Calculated properties

Formula; Space group; Case; Method; off-diagonal fraction κOD/κL at 600 K (phonon Boltzmann transport, MLFF) [%]; τ_4ph⁻¹/τ_tot⁻¹ for heat-carrying phonons at T = 600 K (machine-learned potential, Boltzmann equation) [%]; Phonon mean free path at 50% cumulative lattice thermal conductivity at 600 K (BTE, machine-learning potential) [nm]; BTE-calculated a-axis lattice thermal conductivity κL at T = 600 K using a machine learning potential (MLP) [W m⁻¹ K⁻¹]; bb component of the lattice thermal conductivity tensor at 600 K (BTE with MLIP force constants) [W m⁻¹ K⁻¹]; c-axis lattice thermal conductivity at 600 K from the Boltzmann transport equation with a machine-learned potential [W m⁻¹ K⁻¹]
tetragonal Ge₂O₇Sr₃; I4/mmm, no. 139; temperature: 600; Boltzmann equation in PET-MAD, on a structure that the potential relaxed and DFT didn't; 18.14; 9.8; 10.6; 4.56; 4.56; 2.79